Computed values

GGA-PBE predicts that trigonal RhPt$_2$ (P-3m1, trigonal) (+2.25% (0001) biaxial strain) has a mean atomic volume of 15.5 Å³/atom.
optB88-vdW predicts that hexagonal LaB$_2$ (P6/mmm, hexagonal) (+3% (11-20) biaxial strain) (remark: without LO-TO splitting) has a maximum zone-center phonon frequency (no LO-TO splitting) of 741 cm-1.
r²SCAN gives hexagonal WMoCo$_6$ (P-6m2, hexagonal) (under 15 GPa pressure) (remark: doubtful) a mean atomic volume of 10.7 Å³/atom.
r²SCAN predicts that cubic LiCuTi$_4$S$_8$ (F-43m, cubic) (remark: doubtful) has a DOS within ~0.4 eV of E$_F$ of 0.475 states/eV per atom.